Computed values

With PBE, we obtain for WSiC₂ (P6₃mc) a lowest zone-centre optic mode frequency (negative when imaginary) of 51.72 cm⁻¹.

With PET-OMat-S (machine-learned potential), we obtain for TaNb₂C₃ (tantalum niobium carbide) (P3̄m1) a lowest zone-centre optic mode frequency (negative when imaginary) of 94.58 cm⁻¹.

Calculations on ScTaGe₄ (scandium tantalum germanide) (F222) with MACE-MPA-0 (machine-learned potential) yield a lowest zone-centre optic mode frequency (negative when imaginary) of 77.27 cm⁻¹.

Calculations on PtNiCu₂ intermetallic (Pmm2) with EAM (force field) yield a lowest zone-centre optic mode frequency (negative when imaginary) of 84.95 cm⁻¹.

With LDA, we obtain for KYAl₈ intermetallic (C2/m) a lowest zone-centre optic mode frequency (negative when imaginary) of 87.31 cm⁻¹.

With PET-OMat-S (machine-learned potential), we obtain for In₅P₂AsSb₂ (Cm) a lowest zone-centre optic mode frequency (negative when imaginary) of 39.37 cm⁻¹.

With PBE+D3(BJ), we obtain for InNbP₂Br₂ (Pm) a lowest zone-centre optic mode frequency (negative when imaginary) of 55.70 cm⁻¹.

Calculations on IrCuAl4 (I422) with PBEsol yield a lowest zone-centre optic mode frequency (negative when imaginary) of 129.6 cm⁻¹.

Calculations on ordered InSe₀.₅S₀.₅ (R3m) with PET-MAD-S 1.6+D3(BJ) (machine-learned potential) yield a lowest zone-centre optic mode frequency (negative when imaginary) of 39.41 cm⁻¹.

Calculations on Ni₃Sn₂Sb₂ (nickel tin antimonide) (C2/m) with MACE-MPA-0 (machine-learned potential) yield a lowest zone-centre optic mode frequency (negative when imaginary) of 83.67 cm⁻¹.

With PET-OMat-S (machine-learned potential), we obtain for Nb₅CN₄ (I4/m) a lowest zone-centre optic mode frequency (negative when imaginary) of 107.6 cm⁻¹.

With PET-MAD-S 1.6 (machine-learned potential), we obtain for Ga2CS (R3m) a lowest zone-centre optic mode frequency (negative when imaginary) of 108.2 cm⁻¹.

With PET-OMat-S (machine-learned potential), we obtain for LiMg2Sn (Cm) a lowest zone-centre optic mode frequency (negative when imaginary) of 84.64 cm⁻¹.

With SevenNet-l3i5 (machine-learned potential), we obtain for FeCoSi₄ (iron cobalt silicide) (R3̄m) a lowest zone-centre optic mode frequency (negative when imaginary) of 88.30 cm⁻¹.

With PBEsol, we obtain for GeSn₂N₄ (P2₁/m) a lowest zone-centre optic mode frequency (negative when imaginary) of 61.83 cm⁻¹.

With PBE, we obtain for HfTi₂N₃ (hafnium titanium nitride) (I4/mmm) a lowest zone-centre optic mode frequency (negative when imaginary) of 157.4 cm⁻¹.